Simulation summary

Crystal & Space group & Case & Method & Strain energy [meV atom⁻¹] & Tension-positive uniaxial stress [GPa] \\
\hline
Mg3CdO4 & Pmmm & -0.75% uniaxial strain along [100] & PET-MAD-S 1.6+D3(BJ) (machine-learned potential) & 0.492 & -2.041 \\